DFT results

Within HISS, Si replacing Ga near the interface of an amorphous SiO2 layer on amorphous InGaZnO4 (interface 2, depth 6.2 Å into a-InGaZnO4, 5 oxygen neighbors) (remark: one site in one model; shallow levels aren't counted) is found to have a stable charge state q for any EF in the a-InGaZnO4 gap of 1 e. near-interface Ge_Ga plus H in an a-HfO2/a-InGaZnO4 stack (2.9 Å into the a-InGaZnO4 from interface 1) was studied in hybrid DFT (HSE06) (remark: one site in one model; shallow levels aren't counted), where its stable charge state q for any EF in the a-InGaZnO4 gap equals 2 e.